DFT results

compound; symmetry; case; method; remark; result
LuHCl; R-3m; -; rVV10; -; mean density of states in a window of roughly ±0.2 eV centred on EF 0.147 states/eV per atom
CaBaSb; P4/nmm; -; optB86b-vdW; -; mean density of states in a window of roughly ±0.2 eV centred on EF 1.664 states/eV per atom
Ti3Fe2Pd; P4/mmm; (110) surface, 8.1 Å film; r²SCAN+rVV10; -; mean density of states in a window of roughly ±0.2 eV centred on EF 0.753 states/eV per atom
(100)-oriented Al2Y4O surface; I4/mmm; film 4.5 angstroms in thickness; DFT-LDA; -; mean density of states in a window of roughly ±0.2 eV centred on EF 0.957 states/eV per atom
(110)-oriented NiLa2 surface; C2/m; film 14.0 angstroms in thickness; r2SCAN meta-GGA; -; mean density of states in a window of roughly ±0.2 eV centred on EF 1.211 states/eV per atom
(110)-oriented Pd3Hf5 surface; P4/mmm; film 6.9 angstroms in thickness; MVS; -; mean density of states in a window of roughly ±0.2 eV centred on EF 1.032 states/eV per atom
(100)-oriented SnPd2Ca surface; Pna2_1; film 11.2 angstroms in thickness; BEEF-vdW; -; mean density of states in a window of roughly ±0.2 eV centred on EF 0.569 states/eV per atom
GaNiLa2Si2; Imm2; -; r2SCAN meta-GGA; -; mean density of states in a window of roughly ±0.2 eV centred on EF 0.543 states/eV per atom
(11-20)-oriented WTa2TiN4 surface; P3m1; film 7.2 angstroms in thickness; HSE06 hybrid DFT; -; mean density of states in a window of roughly ±0.2 eV centred on EF 0.349 states/eV per atom
(100)-oriented NbZr4N4 surface; I4/m; film 10.6 angstroms in thickness; r2SCAN meta-GGA; -; mean density of states in a window of roughly ±0.2 eV centred on EF 0.394 states/eV per atom
(100)-oriented Ga2Pd2Ba3 surface; Immm; film 8.7 angstroms in thickness; r²SCAN+SOC; -; mean density of states in a window of roughly ±0.2 eV centred on EF 0.738 states/eV per atom
(100)-oriented RuO2 surface; C2/m; film 20.7 angstroms in thickness; TASK; -; mean density of states in a window of roughly ±0.2 eV centred on EF 0.513 states/eV per atom
(100)-oriented InAg8 surface; I4/mmm; film 4.3 angstroms in thickness; HSE06 hybrid DFT; doubtful; mean density of states in a window of roughly ±0.2 eV centred on EF 0.196 states/eV per atom
(10-10)-oriented Zn6TiSc2 surface; P6/mmm; film 6.4 angstroms in thickness; DFT (PBEsol); -; "mean density of states in a window of roughly ±0.2 eV centred on EF 1.104 states/eV per atom; highest spin magnetic moment among all atomic sites 0.000 Bohr magnetons"
(101)-oriented CuRu4Zr5 surface; P4/mmm; film 12.6 angstroms in thickness; r2SCAN meta-GGA; -; mean density of states in a window of roughly ±0.2 eV centred on EF 0.615 states/eV per atom
ZnRu2W; P4/mmm; -; HISS; -; "mean density of states in a window of roughly ±0.2 eV centred on EF 0.376 states/eV per atom; avg. Fermi velocity vF 4.275 10⁵ m/s"
Cr3N2; -; (0001) surface slab, around 7 angstroms thick, outermost nitrogen swapped out for carbon; HSE06 hybrid DFT; -; mean density of states in a window of roughly ±0.2 eV centred on EF 0.362 states/eV per atom
(010)-oriented IrY3 surface; Pnma; film 13.8 angstroms in thickness; optPBE-vdW; -; mean density of states in a window of roughly ±0.2 eV centred on EF 1.251 states/eV per atom
(100)-oriented Co2CaSi2 surface; I4/mmm; film 11.5 angstroms in thickness; DFT-LDA; -; mean density of states in a window of roughly ±0.2 eV centred on EF 0.585 states/eV per atom
Al5Ni2Ti; -; (100) surface slab, ~8 Å thick, indexed on the ordered crystal's axes, outermost Al replaced by Pt; DFT (PBEsol); -; mean density of states in a window of roughly ±0.2 eV centred on EF 0.782 states/eV per atom
(100)-oriented Pd7YSi2 surface; I4/mmm; film 8.0 angstroms in thickness; r2SCAN meta-GGA; -; mean density of states in a window of roughly ±0.2 eV centred on EF 0.417 states/eV per atom
(100)-oriented Mo4W2TaTi2 surface; C2/m; film 19.1 angstroms in thickness; r2SCAN meta-GGA; -; mean density of states in a window of roughly ±0.2 eV centred on EF 0.801 states/eV per atom
(110)-oriented BiCa surface; P4/mmm; film 13.1 angstroms in thickness; DFT-LDA; -; mean density of states in a window of roughly ±0.2 eV centred on EF 0.491 states/eV per atom
ZrCoNiZn; F-43m; (110) surface, 8.5 Å film; r2SCAN meta-GGA; -; mean density of states in a window of roughly ±0.2 eV centred on EF 0.669 states/eV per atom